[r²SCAN on a learned potential's geometries] one nitrogen atom introduced into the amorphous W2C structure, averaged over the simulated samples (remark: a learned potential made the glass; too high, as those sites weren't relaxed in DFT): median of E_site − E_min over the other sites = 2.77 eV
[PBEsol on HSE06 geometries] corundum (aluminium oxide), nickel at an interstitial site, charge +1, spin 1/2, about Ci symmetry, nucleus: Al with 6 O at 1.84 to 1.97 Å, 3.67 Å from the atom with the most spin, mean of 2 alike (remark: the isotropic part lacks core polarization): isotropic hyperfine parameter a for ²⁷Al = 4.75 MHz, b(²⁷Al) = (A∥ − A_iso)/2 = 0.70 MHz
[r²SCAN-D4//ωB97X-D3(BJ)] the gas-phase protolysis Ti(CH3CH(CH3)O)4 + HCOOH → Ti(CH3CH(CH3)O)3(HCOO) + CH3CH(CH3)OH (remark: the same calculation in ωB97M-V missed its lab check on activation energies; the saddle lies below the separated products): H(TS) − H(separated reactants) at 298 K on the singlet (S = 0) surface = -80.6 kJ/mol
[r²SCAN+rVV10] (101)-oriented alpha-cristobalite SiO2 with 4.9 Q3 Si-OH surface sites per nm², gain peak (mostly the O-H stretch of hydrogen-bonded OH bonded to Si) in the infrared difference spectrum (after less before, reacting groups only, field normal to the surface, 20 cm-1 line width) of the step O-H* + HfCp(NMe2)3 → O-Hf(NMe2)3* + CpH, supercell cross-section 1.6 nm² (remark: not checked against measurements; the product may have lower forms): increase in infrared intensity per cell (equivalent single line of the same height) = 670 km/mol
[RPBE//r²SCAN+rVV10] hydroxylated rutile SnO2 (110) surface with terminal and bridging OH densities of 4.7 and 4.7 nm⁻² respectively, reaction O-H* + Sn(NEtMe)4 → O-Sn(NEtMe)3* + HNEtMe (first ligand exchange), periodic surface cell, 1.29 nm² (remark: not checked against measurements; other bonds change too; sensitive to the slab's thickness): reactant adsorption energy (negative if bound) = 0.76 eV, reaction energy from separated reactants to separated products = 0.19 eV, reaction energy ΔE, separated reactants → adsorbed products (before desorption) = 0.43 eV, desorption energy E_des (gaseous product) = -0.25 eV
[r²SCAN+rVV10] cubic zinc-blende AlN with 12.5% of the cations substituted by Sr and 12.5% by Ti, cell and ions relaxed to zero stress, single Al36Sr6Ti6N48 SQS cell: V/N_cation = 23.28 Å^3
[r²SCAN on r²SCAN+rVV10 geometries] bare TiO2 anatase (101) surface, O atom (bonded to C) of intact adsorbed CO, adsorbed at a surface density of 0.86 × 10¹⁴ per cm² (remark: less sure, as electrons probably drifted into a level that the hole pulls down): q_Bader(O) with the core hole (hole charge included) = -0.62 e, increase in the adsorbate's Bader electron population with the core hole (an overestimate of the charge transfer) = 0.40
[TASK on r²SCAN geometries] ZnTe:Ga (F-43m, N_Ga = 5.6×10²⁰ cm⁻³, 3.12% of Zn sites), periodic doping, neutral charge state, lattice vectors held at pristine r2SCAN+rVV10 values, SOC off (remark: not checked against measurements): calculated average minority-spin in-gap impurity band energy relative to the VBM = 2.45 eV, calculated lower edge of the minority-spin impurity band in the gap relative to the VBM = 2.15 eV, calculated energy above Ev of the top of the minority-spin impurity band in the band gap = 2.54 eV, filling fraction of the minority-spin dopant-induced band in the bandgap = 0.0 %, Ga site-projected character of the minority-spin impurity band (IB) within the bandgap = 34 %, projection of the spin-down (minority) in-gap impurity band onto the atoms adjacent to Ga = 46 %
[rev-vdW-DF2] reaction Co(tmeda)Cl2* → Co(CH3N(CH2)CH2CH2N(CH3)CH3)Cl2* + H* on Co/Si-terminated CoSi(100) precovered with 2.6 N(CH3)2 per nm², 1.56 nm² cell, tmeda: tetramethylethylenediamine (remark: the barrier may be far too high, as the path may not begin at the reactant's lowest pose): C-H bond length in the transition state (breaking bond) = 1.59 Å, magnitude of the TS imaginary frequency with the slab atoms held fixed = 702 cm-1, net Bader charge of the adsorbate at the transition state = -0.48 e, ZPE correction to the forward barrier = -0.15 eV
[PBEsol on r²SCAN+rVV10 geometries] ferroelectric o-phase (Pca21) Hf0.5Zr0.5O2 (001) layer between two grounded Ti-terminated TiN (111) contacts, 8 cation planes thick, ordered alloy, rock-salt TiN strained to fit the film, abrupt single-domain model, polarization counted from cubic fluorite, with Sc in place of all the outermost cations and 1/2 O removed for each outermost cation at its top interface, at the top electrode (remark: the same calculation in r2SCAN+rVV10 missed its lab check; a band edge may be pinned at the Fermi level; electrons in the film probably pin an interface's barrier; includes any change in the interface's bonding): change in electron Schottky barrier height on polarization reversal (P away from minus toward the electrode) = 1.45 eV
[r²SCAN on HSE06 geometries] monoclinic zirconium oxide [P21/c], oxygen–chlorine defect pair (O_{i}–Cl_{O}), charge -2, spin 1/2, on the O site with 3 Zr at a mean 2.09 Å, about C1 symmetry, nucleus: Zr with 6 O at 2.11 to 2.28 Å and 1 Cl at 2.48 Å, with the most spin: atomic spin population (Voronoi partitioning) = 0.372 electrons
[r²SCAN on HSE06 geometries] h-boron nitride [P63/mmc], carbon–aluminum defect pair (C_{B}–Al_{B}), at the measured lattice, charge 0, spin 1/2, about C1 symmetry, nucleus: N with 1 C at 1.40 Å and 2 B at 1.43 to 1.46 Å, 1.4 Å from the atom with the most spin (remark: in a test radical the isotropic part was over 25% off the all-electron value): ¹⁴N isotropic hyperfine coupling constant = -0.21 MHz, ¹⁴N dipolar HFCC A_dip (A∥ = A_iso + 2A_dip) = 1.51 MHz
[HSE] 3C-gallium(III) phosphide, platinum at the gallium position, charge -2, spin 1/2, about Cs symmetry, nucleus: P with 4 Ga at 2.35 to 2.38 Å, 5.88 Å from the atom with the most spin (remark: the isotropic part lacks core polarization): isotropic hfcc a(³¹P) = 38.3 MHz, ³¹P anisotropic hyperfine coupling constant b (A∥ = a + 2b) = 4.22 MHz
[r²SCAN on r²SCAN+rVV10 geometries] Ru(0001), with a quarter layer of O in hcp hollows (2×2), C atom (in C8H20N2Si; bonded to 3 C and N; C-C 1.52 to 1.53 Å, C-N 1.52 Å) of reacted SiH2(NHtBu)2 (split into C8H20N2Si (on O and Ru) and 2 × H (on Ru)), coverage 0.57 per nm² (remark: other products may be lower): ground-state q_Bader(C) = 0.34 e, q_Bader(C) with the core hole (hole charge included) = -0.72 e, increase in the adsorbate's Bader electron population with the core hole (an overestimate of the charge transfer) = 0.48
[harmonic transition-state theory on RPBE//rev-vdW-DF2] surface decomposition Al(C2H5)* → Al* + C2H5* on NiAl(100) terminated by aluminum (remark: the barrier may be too low, as DFT didn't follow the whole path): log10 k_fwd (s⁻¹) at 200 °C = 1.1, log10 k_fwd (s⁻¹) at 300 °C = 3.0, log10 k_fwd (s⁻¹) at 400 °C = 4.3, lg(k_rev/s⁻¹) at 300 °C, site-normalised, unit coverages = 3.5
[DD-r²SCAN] wurtzite gallium(III) nitride [P63mc], indium–iron defect pair (In_{Ga}–Fe_{Ga}), M_tot = 4 μ_B at q = +1, M_tot = 5 μ_B at q = 0 (remark: such values missed their lab check): accepting-mode phonon energy ħΩ for charge state +1, along the +1/0 configuration coordinate = 38 meV, energy released on relaxing charge state 0 from the equilibrium geometry of charge state +1 to its own = 0.40 eV, mean number of phonons emitted (Huang–Rhys factor) on relaxing in charge state 0 from the charge +1 geometry = 6.9, accepting-mode phonon energy ħΩ for charge state 0, along the +1/0 configuration coordinate = 49 meV, FWHM at 0 K of the luminescence from electron capture by a centre of charge +1 = 0.40 eV
[ωB97M-V//r²SCAN+rVV10] α-AlF3(01-12) at its fivefold site, ligand transfer F* + BCl3 → Cl* + BFCl2, which hands Cl to a top Al atom (originally bonded to 5 F; already with 2 Cl in place of as many F), 1.92 nm² cell (remark: not checked against measurements): reactant adsorption energy before reaction (negative means binding) = -1.12 eV
[r²SCAN] amorphous InGaZnO_x (In/Ga/Zn molar ratio 5/1/3), O atom (bonded to 1 In and 3 Zn; to 1 In and 2 Zn without the defect; 2.19 Å from the defect) at an O vacancy (charge +2; the missing O was bonded to 2 In and 2 Zn; nearest metals In at 2.1 Å, Zn at 2.4 Å, In at 2.6 Å, Zn at 2.8 Å and Zn at 2.8 Å) (remark: not checked against measurements; a learned potential made the glass; includes a lasting rearrangement of the glass; without the cell's charged background, about 0.2 eV higher per unit of positive charge; with the core hole its sign may differ): initial-state O 1s binding energy relative to the average for oxygen in the defect-free film = 0.02 eV, O 1s BE shift (initial state only, same atom, defective minus pristine) = 0.02 eV
[HSE] hafnon (hafnium orthosilicate), titanium–fluorine defect pair (Ti_{Hf}–F_{O}), charge 0, spin 1/2, about Cs symmetry, nucleus: Si with 4 O at 1.63 to 1.64 Å, 3.58 Å from the atom with the most spin (remark: the isotropic part lacks core polarization): eigenvalue of A(²⁹Si) closest to zero = -2.08 MHz, intermediate-magnitude principal value of the ²⁹Si hyperfine tensor = -2.16 MHz, ²⁹Si principal hyperfine coupling constant of largest magnitude = -3.50 MHz
[PW6B95-D3(BJ)//ωB97X-D3(BJ)] gas-phase ligand exchange Nb((CH3)3CN)(N(CH3)2)3 + AlH(CH3)2 → NbH((CH3)3CN)(N(CH3)2)2 + Al(N(CH3)2)(CH3)2 (remark: not checked against measurements): ΔH of reaction at 298 K = -6.2 kJ/mol
[harmonic transition-state theory on r²SCAN+rVV10//rev-vdW-DF2] the reaction RhO(chd)* → RhO* + chd* on Rh(211), chd: 1,3-cyclohexadiene (remark: the same calculation in rev-vdW-DF2 missed its lab check on barriers; an adsorbate's ring lies on the surface, and has nearly left its metal; the barrier may be too low, as DFT didn't follow the whole path; the slab's lower magnetic state isn't used): log10 k_fwd (s⁻¹) at 200 °C = 11.1, log10 k_fwd (s⁻¹) at 300 °C = 11.4, log10 k_fwd (s⁻¹) at 400 °C = 11.5
[ωB97X-D3(BJ)] gas-phase reaction Ti(CH3O)2Cl2 + CH3OH → Ti(CH3O)3Cl + HCl: singlet TS entropy relative to isolated reactants (T = 298 K, p = 1 bar) = -167.2 J/(mol K), ZPE contribution to ΔH‡ relative to the separated reactants on the singlet surface = -8.5 kJ/mol
[LAK on r²SCAN geometries] amorphous Ga-Zn oxide (Ga:Zn = 1:1), Zn atom (bonded to 4 O; 3.92 Å from the defect) at an O vacancy holding two H (charge 0; as two H on metals; the missing O was bonded to 2 Ga and 1 Zn; nearest metals Ga at 1.7 Å, Ga at 2.9 Å, Ga at 3.1 Å, Zn at 3.6 Å and Ga at 3.7 Å) (remark: such values missed their lab check; a learned potential made the glass; includes a lasting rearrangement of the glass): ⁶⁷Zn quadrupole coupling constant (C_Q) = 12.5 MHz
[PW6B95-D3(BJ)//ωB97X-D3(BJ)] intermediate formed when SnCl2 undergoes gas-phase ligand exchange with SiF4 to yield SnClF and SiClF3, total spin 0, having both the existing and the new bonds (remark: not checked against measurements): enthalpy change from the free reactants at 298 K = 48.2 kJ/mol